Computed values

With r2SCAN+rVV10, we obtain for Bi_2 cluster adsorbed on a freestanding MoS₂ monolayer with a top-side S vacancy concentration of 1/16 (energetically best mounded or standing shape) a shortest Bi-Bi distance in the cluster of 2.85 Å, a shortest bond length to surface Mo of 2.77 Å, an overall charge state of the cluster from Bader charge analysis of 0.33 e, a Σm_Hirshfeld over the cluster atoms (spin only) of 1.7 μB and a metal–support adhesion energy of the whole cluster, with the free cluster held in its adsorbed shape (positive if bound) of 1.73 eV.